Task: estimate the r2SCAN meta-GGA result for am-Ta₃₉Al₁₄N₄₇ (without spin, neighbours within 0.45 Å of the summed covalent radii) (remark: a learned potential made the glass).
Answer: average Al-Al bond length, d_Al-Al 2.68 Å, mean Al-N bond length 1.92 Å, mean Al-Ta bond length 3.00 Å, mean N-Ta bond length 2.18 Å and average Ta-Ta bond length, d_Ta-Ta 3.15 Å